DFT-r2SCAN run on YHOSe (P2₁/m, monoclinic), (0 1 0) surface plane, 5.9 Å thick layer finished: calculated E_gap = 2.71 eV
HISS run on Zr₂Ta₂MoC₅ (Imm2, orthorhombic), (0 1 0) surface plane, 4.5 Å thick layer (remark: doubtful) finished: DOS within ~0.2 eV of EF = 0.200 states/eV per atom
DSH run on HfSnO₄ (P4̄2₁m, tetragonal) finished: calculated largest energy gap near the Fermi level = 5.646 eV, calculated E_LUMO − E_HOMO = 5.646 eV
DFT-r2SCAN run on Ba8Ir4Cu3Au (R3m) finished: DOS within ~0.4 eV of EF = 0.632 states/eV per atom, mixing energy relative to Ba₂IrCu and Ba₂IrAu in the R3m structure = 0.351 meV/atom
DFT-PBEsol run on CaLa₂O₂ (I4/mmm, tetragonal) finished: bulk elastic modulus = 30 GPa
rVV10 run on Ga₄TeSe₃ (Pmn2₁, orthorhombic), neutral vacant Te site, supercell of 32 atoms finished: average outward breathing displacement of the defect's nearest neighbours = -0.183 Å, greatest distance moved by any host atom = 0.503 Å
DFT-PBEsol run on SrLu₂O₄ (I4₁/amd, tetragonal), Cl dopant on an O site, sublattice concentration 1/16 finished: substitution energy E_sub = 3.79 eV
DFT-r2SCAN run on TiFeSi (P6̄2m, hexagonal), neutral antisite Si on the Ti sublattice, supercell of 27 atoms (remark: doubtful) finished: DOS within ~0.4 eV of EF = 0.574 states/eV per atom, spin polarisation near the Fermi level = -10.33 %, net spin magnetisation per cell = 10.3 μB, largest local magnetic moment (spin contribution) = 2.318 μB
DFT-PBEsol run on Fe2Pt (Pnma), neutral Pt vacancy, 24-atom cell finished: DOS within ~0.4 eV of EF = 1.042 states/eV per atom, spin polarisation near the Fermi level = -39.17 %, net spin magnetisation per cell = 46.04 μB, largest local magnetic moment (spin contribution) = 2.794 μB
AM05 run on Zn₂AlNO₂ (Cmc2₁, orthorhombic), Pb dopant on an Al site, sublattice concentration 1/6 (remark: doubtful: it includes the strain energy of another functional's geometry) finished: substitution energy E_sub = 6.01 eV
DFT-r2SCAN run on K₂MnReF₁₂ (R3̄m, rhombohedral) finished: average volume per atom = 14.3 Å^3/atom
LAK run on Mg₃CdHgSeTe₄ (Cm, monoclinic) (remark: doubtful: it includes the strain energy of another functional's geometry) finished: enthalpy of formation = -0.74 eV/atom